Simulation summary

compound; symmetry; system; theory; remark; cell parameter a [angstrom]; lattice parameter b [angstrom]; lattice parameter c [angstrom]
lithium barium antimonide Li4Ba3Sb4; #71; axes labelled in order of increasing length, a to c; r2SCAN meta-GGA; without dispersion, so weakly bound layers or chains may lie too far apart; 5.024; 7.686; 16.565